* monoclinic ordered Sn$_{0.5}$Ge$_{0.5}$Sb$_{2}$Te$_{4}$ [Pm], 2D sheet, 1 layer thick: SCAN+rVV10 (remark: doubtful: it includes the strain energy of another functional's geometry) formation energy from the elements -0.04 eV/atom
* triclinic ordered Sn$_{0.25}$Ge$_{0.75}$S$_{0.25}$Te$_{0.5}$Se$_{0.25}$ [P1]: SG4 formation energy from the elements -0.20 eV/atom